compound, symmetry, case, theory, remark, result
Ba3NF3, P21/m, -, LDA, doubtful: it includes the strain energy of another functional's geometry, energy of formation -3.1 eV per atom
Zr3As2, Pnma, "(001) surface, 10.1 Å film", r²SCAN, -, surface energy 1.9 J/m²
digallium triselenide, "C2/m, No. 12", "point defect V_Se^× (site 1 of 3), 30-atom simulation cell, Ga-rich chemical potentials", rVV10, -, defect formation energy 1.2 eV
TiCoAl, "P63/mmc, No. 194", "point defect Ga_Al (site 1 of 2), 1 of 12 replaced", r²SCAN+rVV10, -, substitution energy 0.1 eV
Hf3WAl8, "R3m, No. 160", "point defect Zn_Al (site 2 of 4), 1 of 32 replaced", r²SCAN, -, density of states within about 0.4 eV of the Fermi level 0.427 states/eV per atom
MgLaNi2Ga2, P-3m1, "(11-20) surface, 8.4 Å film", r²SCAN, -, mean distance to the nearest neighbour 2.540 Å; distance between the film's outermost nuclei 6.355 Å; shortest distance between two atoms 2.334 Å
Zr3TaWC5, "Cm, No. 8", "point defect V_Zr^× (site 2 of 3), 30-atom supercell", r²SCAN, -, density of states within about 0.4 eV of the Fermi level 0.302 states/eV per atom
Pt4AgCu5, "P4/mmm, No. 123", "(101) surface, 8.1 Å thin film", LDA, -, calculated band gap 0.0 eV
HfNi2B2, "I4/mmm, No. 139", "point defect V_Ni^×, 25-atom supercell", GGA-PBEsol, -, density of states within about 0.4 eV of the Fermi level 0.548 states/eV per atom
La4AlIn3Se8, "Cm, No. 8", -, PET-OMat-S (machine-learned potential), -, energy of formation -1.4 eV per atom
CrMnAl2, -, "(110) surface slab, with a thickness of about 10 Å", HSE, -, calculated band gap 0.0 eV
TaMo6, R-3, "(11-20) surface, 11.8 Å film", HSE, -, calculated band gap 0.0 eV
Ti4GaSiC2, "P-6m2, No. 187", "point defect Cd_Ga, 1 of 4 replaced", r²SCAN, -, lattice constant a 3.068 Å; lattice constant c 13.19 Å; mean distance from the doped site to its 12 nearest neighbours 2.977 Å; change in volume per atom 1.361 %
FeAu4, "I4/mmm, No. 139", "(101) surface, 8.4 Å thin film", HSE, -, net moment 0.7 μB per atom
Sc4GeO8, "C2/m, No. 12", -, r²SCAN, -, lattice constant a 12.19 Å; lattice constant b 3.094 Å; lattice constant c 9.901 Å
ZrTiGeSi3, "C2, No. 5", -, MACE-MPA-0 (machine-learned potential), -, bulk modulus 139 GPa